When a Si atom (bonded to 4 O at 1.61 to 1.63 Å; 0.4 Å into the amorphous SiO2 from the interface) in a stack of SiO2 film on the Si(110) substrate in model 2 is calculated with HSE06 hybrid DFT (remark: one small model of the interface), the intrinsic-atomic-orbital (IAO) charge of Si (ground state) is 1.82 e. We ran HSE06 hybrid DFT on a Si atom (bonded to 1 F at 1.59 Å and 3 C at 1.84 to 1.89 Å; bonded to the added F; 0.4 Å into the 4H-SiC from the interface) at a Si dangling bond (backed by three C) with added F (charge 0; 0.3 Å into the amorphous SiO2 from the interface) in a stack of SiO2 film on (1-100)-oriented 4H-SiC (remark: one small model of the interface) and found that its intrinsic-atomic-orbital (IAO) charge of Si (ground state) is 1.35 e.